{"formula": "RbFeO2 (rubidium ferrite)", "sg": "P6322, no. 182", "xc": "r2SCAN+U", "E_form [eV/atom]": -1.70}
{"formula": "LaBiAs", "sg": "P4/nmm, no. 129", "xc": "r2SCAN", "E_form [eV/atom]": -1.13}
{"formula": "Mg2NiRu3Sn2", "sg": "Pn-3m", "xc": "r2SCAN", "E_form [eV/atom]": -0.18}
{"formula": "Be4CrO5", "sg": "P42/mmc, no. 131", "xc": "PBE+U", "E_form [eV/atom]": -2.77}
{"formula": "LaCoC2H", "sg": "Amm2, no. 38", "xc": "r2SCAN", "E_form [eV/atom]": -0.30}
{"formula": "cubic barium difluoride", "sg": "Fm-3m, no. 225", "xc": "r2SCAN", "E_form [eV/atom]": -4.19, "experimental value": "formation enthalpy = -288.9 kcal/mol, or -4.176 eV/atom (298 K)"}
{"formula": "Cs4KAgAs2", "sg": "P63/mmc, no. 194", "xc": "r2SCAN+rVV10", "E_form [eV/atom]": -0.44}
{"formula": "Cu2WCl6", "sg": "P21/c, no. 14", "xc": "r2SCAN", "E_form [eV/atom]": -0.82}